First-principles data

the gas-phase reaction Ti(NMe2)4 + H2O → Ti(NMe2)3(OH) + HNMe2 was studied in ωB97M-V//PBE0-D3(BJ) (remark: not checked against measurements), where its reaction enthalpy at 298 K equals -52.5 kJ/mol, its Gibbs energy of reaction at 298 K and 1 bar equals -64 kJ/mol, its Gibbs energy of reaction at 500 K and 1 bar equals -73 kJ/mol and its Gibbs energy of reaction at 700 K and 1 bar equals -82 kJ/mol. the gas-phase reaction Pt(acac)2 → Pt(CH3C(O)CHCO)(acac) + CH3 (acac: acetylacetonate) was studied in ωB97M-V//PBE0-D3(BJ) (remark: not checked against measurements), where its reaction enthalpy at 298 K equals 337.2 kJ/mol. Within RPBE//PBE0-D3(BJ), the gas-phase reaction Co(iPr-amd)2 → Co(iPr-amd)(CH3) + CH3CH(CH3)NC(CH3)NCHCH3 (iPr-amd: N,N'-diisopropylacetamidinate) (remark: not checked against measurements) is found to have a reaction enthalpy at 298 K of 157.2 kJ/mol. Within ωB97M-V//PBE0-D3(BJ), the gas-phase reaction dmbd → CH3C(CH2)CCH2 + CH3 (dmbd: 2,3-dimethylbutadiene) is found to have a reaction enthalpy at 298 K of 381.9 kJ/mol. Within PBE0-D3(BJ)//ωB97X-D3(BJ), the gas-phase reaction MoCl5 + Si(OH)(CH3)(OSiH3)2 → Mo(OSi(CH3)(OSiH3)2)Cl4 + HCl (second reactant: a molecular model of a silanol beside a methyl; surface modeled: a low-k organosilicate) (remark: not checked against measurements) is found to have a reaction enthalpy at 298 K of -52.6 kJ/mol. Within r²SCAN-D4//PBE0-D3(BJ), the gas-phase reaction HfBr4 + H2S → HfBr3(SH) + HBr (remark: not checked against measurements) is found to have a reaction enthalpy at 298 K of 63.2 kJ/mol. the gas-phase abstraction Ru(PhEt)(chd) + CH3 → Ru(cyclo[C(CHCH3)CHCHCHCHCH])(chd) + CH4 (PhEt: ethylbenzene, chd: 1,3-cyclohexadiene) was studied in PW6B95-D3(BJ)//ωB97X-D3(BJ) (remark: the same calculation in ωB97M-V missed its lab check on transition metals' reaction enthalpies), where its reaction enthalpy at 298 K equals -74.5 kJ/mol. the protonolysis reaction MoF6 + (CH3)3CNH2 → Mo((CH3)3CNH)F5 + HF in the gas phase was studied in PBE0-D3(BJ)//ωB97X-D3(BJ) (remark: the same calculation in ωB97M-V missed its lab check on transition metals' reaction enthalpies), where its reaction enthalpy at 298 K equals -0.7 kJ/mol.